Computed values

PBE gives Al4Cr3Sn6 (#40) a ΔEf of 0.14 eV atom⁻¹.

PBEsol predicts that W7Re (#12) has a ΔEf of 0.02 eV atom⁻¹.

PBEsol gives IrNi3Ge2Si2 (Pm) a ΔEf of -0.50 eV atom⁻¹.

SevenNet-0 (machine-learned potential) gives HfZr2TiSi4 (#6) a ΔEf of -0.87 eV atom⁻¹.